First-principles data

r²SCAN predicts that the 121Sb Mössbauer spectrum of Pd7InBi2Sb2 [C2/m] has an isomer shift against InSb (Sb) of -0.15 mm/s, a quadrupole coupling (Sb) of 6.62 mm/s, a field gradient Vzz (Sb) of -15.1 ×10²¹ V/m² and a field gradient's asymmetry (Sb) of 0.03. r²SCAN gives the Mössbauer hyperfine parameters of 121Sb in Pt6SbTi [P4/mmm, tetragonal] an isomer shift against InSb (Sb) of 0.99 mm/s, a quadrupole coupling (Sb) of -1.15 mm/s, a field gradient Vzz (Sb) of 2.63 ×10²¹ V/m² and a field gradient's asymmetry (Sb) of 0.00. r²SCAN gives the Mössbauer hyperfine parameters of 121Sb in AgPdPtSb [F-43m, cubic] an isomer shift against InSb (Sb) of -0.23 mm/s and a quadrupole coupling (Sb) of 0.00 mm/s. r²SCAN gives the 121Sb Mössbauer spectrum of Rh3Sb [P63/mmc] an isomer shift against InSb (Sb) of 2.50 mm/s, a quadrupole coupling (Sb) of 1.99 mm/s, a field gradient Vzz (Sb) of -4.55 ×10²¹ V/m² and a field gradient's asymmetry (Sb) of 0.00. r²SCAN predicts that the Mössbauer hyperfine parameters of 121Sb in BiPd6Sb2 [P-62m, hexagonal] has an isomer shift against InSb (Sb) of 0.35 mm/s, a quadrupole coupling (Sb) of -8.31 mm/s, a field gradient Vzz (Sb) of 18.9 ×10²¹ V/m² and a field gradient's asymmetry (Sb) of 0.00. r2SCAN+rVV10 gives the Mössbauer hyperfine parameters of 121Sb in Cs3S3Sb [P2_13, cubic] an isomer shift against InSb (Sb) of -1.86 mm/s, a quadrupole coupling (Sb) of 11.52 mm/s, a field gradient Vzz (Sb) of -26.3 ×10²¹ V/m² and a field gradient's asymmetry (Sb) of 0.00. r²SCAN predicts that the Mössbauer hyperfine parameters of 121Sb in BiRh4Sb12 [Im-3, cubic] has an isomer shift against InSb (Sb) of -0.92 mm/s, a quadrupole coupling (Sb) of 7.66 mm/s, a field gradient Vzz (Sb) of -17.5 ×10²¹ V/m² and a field gradient's asymmetry (Sb) of 0.75. r2SCAN+rVV10 predicts that the 121Sb Mössbauer spectrum of K4Y3SbSe8 [R-3m] has an isomer shift against InSb (Sb) of -8.27 mm/s, a quadrupole coupling (Sb) of 1.11 mm/s, a field gradient Vzz (Sb) of -2.53 ×10²¹ V/m² and a field gradient's asymmetry (Sb) of 0.00. r²SCAN predicts that the Mössbauer hyperfine parameters of 121Sb in F6LiSb [R-3, rhombohedral] has an isomer shift against InSb (Sb) of 10.26 mm/s, a quadrupole coupling (Sb) of 0.21 mm/s, a field gradient Vzz (Sb) of -0.48 ×10²¹ V/m² and a field gradient's asymmetry (Sb) of 0.00. r2SCAN+rVV10 gives the 121Sb Mössbauer spectrum of Rb2SbBrCl6 [P-1] an isomer shift against InSb (Sb) of 3.42 mm/s, a quadrupole coupling (Sb) of -2.74 mm/s, a field gradient Vzz (Sb) of 6.25 ×10²¹ V/m² and a field gradient's asymmetry (Sb) of 0.14. r²SCAN gives the 121Sb Mössbauer spectrum of Tb4GaSbS9 [Aea2] an isomer shift against InSb (Sb) of -4.55 mm/s, a quadrupole coupling (Sb) of 11.23 mm/s, a field gradient Vzz (Sb) of -25.6 ×10²¹ V/m² and a field gradient's asymmetry (Sb) of 0.65. r2SCAN+rVV10 predicts that the Mössbauer hyperfine parameters of 121Sb in PSbSe3 [Pnma, orthorhombic] has an isomer shift against InSb (Sb) of -4.99 mm/s, a quadrupole coupling (Sb) of 9.07 mm/s, a field gradient Vzz (Sb) of -20.7 ×10²¹ V/m² and a field gradient's asymmetry (Sb) of 0.16. r²SCAN predicts that the Mössbauer hyperfine parameters of 121Sb in Ag5SbY6 [Immm, orthorhombic] has an isomer shift against InSb (Sb) of 1.29 mm/s, a quadrupole coupling (Sb) of 1.43 mm/s, a field gradient Vzz (Sb) of -3.25 ×10²¹ V/m² and a field gradient's asymmetry (Sb) of 0.62. r2SCAN+rVV10 predicts that the Mössbauer hyperfine parameters of 121Sb in SbSn4Te5 [I4/m, tetragonal] has an isomer shift against InSb (Sb) of -5.15 mm/s, a quadrupole coupling (Sb) of 7.35 mm/s, a field gradient Vzz (Sb) of -16.8 ×10²¹ V/m² and a field gradient's asymmetry (Sb) of 0.00. r²SCAN gives the Mössbauer hyperfine parameters of 121Sb in Am2MnO7Sb [Imma, orthorhombic] an isomer shift against InSb (Sb) of 7.49 mm/s, a quadrupole coupling (Sb) of -6.08 mm/s, a field gradient Vzz (Sb) of 13.9 ×10²¹ V/m² and a field gradient's asymmetry (Sb) of 0.38. r²SCAN predicts that the Mössbauer hyperfine parameters of 121Sb in CuPtS2Sb [Cmc2_1, orthorhombic] has an isomer shift against InSb (Sb) of -0.10 mm/s, a quadrupole coupling (Sb) of -10.61 mm/s, a field gradient Vzz (Sb) of 24.2 ×10²¹ V/m² and a field gradient's asymmetry (Sb) of 0.11. r2SCAN+rVV10 predicts that the Mössbauer hyperfine parameters of 121Sb in Au4Bi2InSb [I4/mmm, tetragonal] has an isomer shift against InSb (Sb) of -2.06 mm/s, a quadrupole coupling (Sb) of -2.22 mm/s, a field gradient Vzz (Sb) of 5.07 ×10²¹ V/m² and a field gradient's asymmetry (Sb) of 0.01. r²SCAN predicts that the Mössbauer hyperfine parameters of 121Sb in CSbV2 [R-3m, rhombohedral] has an isomer shift against InSb (Sb) of -0.19 mm/s, a quadrupole coupling (Sb) of 11.03 mm/s, a field gradient Vzz (Sb) of -25.2 ×10²¹ V/m² and a field gradient's asymmetry (Sb) of 0.00. r²SCAN predicts that the Mössbauer hyperfine parameters of 121Sb in double perovskite Ba2InO6Sb has an isomer shift against InSb (Sb) of 8.38 mm/s and a quadrupole coupling (Sb) of 0.00 mm/s. r²SCAN gives the Mössbauer hyperfine parameters of 121Sb in Ni6Pt2Sb [P-1, triclinic] an isomer shift against InSb (Sb) of 3.23 mm/s, a quadrupole coupling (Sb) of 3.17 mm/s, a field gradient Vzz (Sb) of -7.23 ×10²¹ V/m² and a field gradient's asymmetry (Sb) of 0.77. r²SCAN gives the 121Sb Mössbauer spectrum of LiAcSbH [P3m1] an isomer shift against InSb (Sb) of 1.77 mm/s, a quadrupole coupling (Sb) of -0.49 mm/s, a field gradient Vzz (Sb) of 1.12 ×10²¹ V/m² and a field gradient's asymmetry (Sb) of 0.00. r2SCAN+rVV10 gives the Mössbauer hyperfine parameters of 121Sb in Ba8BiBr4Sb3 [R-3m, rhombohedral] an isomer shift against InSb (Sb) of 1.16 mm/s, a quadrupole coupling (Sb) of -2.54 mm/s, a field gradient Vzz (Sb) of 5.78 ×10²¹ V/m² and a field gradient's asymmetry (Sb) of 0.05. r2SCAN+rVV10 gives the Mössbauer hyperfine parameters of 121Sb in La4N2PSb2 [C2/m, monoclinic] an isomer shift against InSb (Sb) of -0.18 mm/s, a quadrupole coupling (Sb) of -12.75 mm/s, a field gradient Vzz (Sb) of 29.1 ×10²¹ V/m² and a field gradient's asymmetry (Sb) of 0.92. r²SCAN gives the 121Sb Mössbauer spectrum of YRhSb [P-62m] an isomer shift against InSb (Sb) of 1.61 mm/s, a quadrupole coupling (Sb) of -4.45 mm/s, a field gradient Vzz (Sb) of 10.2 ×10²¹ V/m² and a field gradient's asymmetry (Sb) of 0.88.